NaMg$_{2}$AlS$_{4}$ [I$\bar{4}$2m] | GGA-PBEsol | electron effective mass: 0.27 m_e